Simulation summary

According to PBEsol+D3, InAl2As2P in Pm has a volume of 23.3 Å³ per atom.

At the DFT (PBEsol) level, Y2AlInO6 in P21/c (on the lattice of Sc2AlInO6) shows a lowest optical phonon at the zone centre (negative if imaginary) of 103.0 cm⁻¹, a mean electronic relative permittivity of 4.328 and a long-wavelength refractive index (mean over directions) of 2.080.

According to GFN1-xTB (tight binding), Si in Ia-3 (-0.5% biaxial strain in the (111) plane) has an energy relative to the unstrained cell of 0.412 meV/atom and a mean in-plane stress, positive in tension of -0.677 GPa.

At the DFT (PBEsol) level, Ga4PBi3 in R3m shows a formation energy of 0.03 eV per atom.

At the HSE06 hybrid DFT level, Ga2Se3 in Cm shows a highest zone-centre vibration of the computed cell of 309.3 cm⁻¹.

At the DFT-LDA level, Mg3Y3CuSi2 in P-62m (remark: doubtful: it includes the strain energy of another functional's geometry) shows a formation energy of -0.55 eV per atom.

According to vdW-DF-cx, TlCl2Br in Cm has a volume of 29.8 Å³ per atom.

At the r2SCAN meta-GGA level, Cu10CoNi in I4/mmm shows a density of 9.178 g/cm³, a mean distance to the nearest neighbour of 2.506 Å, a lattice constant a of 3.543 Å, a lattice constant c of 21.70 Å and a mean distance from the Cu site to its 12 nearest neighbours of 2.524 Å.

At the r2SCAN meta-GGA level, Fr2AgInCl6 in Fm-3m shows an electron effective mass of 0.30 electron masses.

At the r2SCAN+rVV10+SOC level, ZrVSe2Te2 in P3m1 shows a calculated band gap of 0.00 eV.

At the rev-vdW-DF2 level, Si5C3 in R3m shows a density of states within about 0.2 eV of the Fermi level of 0.165 states/eV per atom.

At the r2SCAN meta-GGA level, Li4SrN2 in I41/amd shows an electron effective mass of 0.30 electron masses.

At the DFT (PBEsol) level, ordered HgS0.75Te0.25 in P3m1 shows a lowest optical phonon at the zone centre (negative if imaginary) of 14.75 cm⁻¹.

As measured, In0.5Al0.5P (alloy, F-43m) has a smallest direct gap of 2.61 eV (film, 6e+17 carriers per cm³, p-type cladding layer in laser structure, photoreflectance). According to WC, ordered In0.5Al0.5P in P-4m2 has a calculated band gap of 1.50 eV.

At the r2SCAN meta-GGA level, TlLaHgBr6 in P312 (at 1 GPa) shows a volume of 35.9 Å³ per atom.

According to r2SCAN-L, MnIrCoGe in F-43m (at 6 GPa) has a density of states within about 0.2 eV of the Fermi level of 0.257 states/eV per atom, a mean Fermi velocity of 6.014 10⁵ m/s, a spin polarisation near the Fermi level of 96.58 % and a largest spin moment on one atom of 3.386 μB.

At the rVV10 level, In3Ga3SSe5 in Cm (+1.5% biaxial strain in the (001) plane) (remark: without LO-TO splitting) shows a highest zone-center phonon of 290 cm⁻¹.

At the DFT (PBEsol) level, HgBiOSe in C2 shows an electron effective mass of 0.28 electron masses.

According to PBEsol+D3(BJ), Ca2ZnO2I2 in C2/m (remark: doubtful: it relaxed to a cell whose proportions differ from the given one's by over 8%) has a calculated smallest direct gap of 3.657 eV.

According to rVV10, YZr2Al in P4/mmm (remark: doubtful) has a mean Fermi velocity of 2.229 10⁵ m/s.

At the HISS level, MgIrSb in F-43m shows a bulk modulus of 129 GPa.

According to r2SCAN+SOC, BaPtZnIn in R3m (+1.5% uniaxial strain along [0001], other dimensions held) has a calculated band gap of 0.00 eV.

At the DFT (PBEsol) level, Sr2CuZn in Amm2 (on the lattice of Sr2IrZn) shows a calculated band gap of 0.00 eV.

According to r2SCAN meta-GGA, GaAl3As2PSb in Pm has a lowest optical phonon at the zone centre (negative if imaginary) of 59.21 cm⁻¹.

When unstrained WO3 (P21/c) is measured, the smallest direct gap is 3.5 eV (direct optical gap, photoelectrochemical). At the HSE06 hybrid DFT level, ReO3-type WO3 (+4.5% shear strain between [001] and [110]) shows a calculated smallest direct gap of 2.704 eV, an energy relative to the unstrained cell of 6.709 meV/atom and a shear stress of 3.536 GPa.

According to optB88-vdW, Bi2O2S in Pnnm (+1% uniaxial strain along [001]) has an energy relative to the unstrained cell of 0.661 meV/atom and a uniaxial stress, positive in tension of 1.218 GPa.

According to HSE06 hybrid DFT, CdZn7Se2Te6 in Pmm2 (+0.8% biaxial strain in the (010) plane) has a calculated smallest direct gap of 1.858 eV.

According to HSE06 hybrid DFT, Zr2PdSi2 in Immm (remark: without LO-TO splitting) has a highest zone-center phonon of 440 cm⁻¹.

At the r2SCAN meta-GGA level, Mg2HfZrAu4 in P4/mmm (on the lattice of Mg2HfZrRh4) shows a density of states within about 0.2 eV of the Fermi level of 0.404 states/eV per atom.

According to AM05, ordered La2Se2.5S0.5 in Pm has a hole mass (harmonic mean over directions) of 0.732 m_e.

At the r2SCAN meta-GGA level, ordered Ba0.75Ca0.25 in Cmmm shows a formation energy of 0.03 eV per atom.

According to mBJ, MgIn2S2Te2 in C2 has a calculated band gap of 1.93 eV.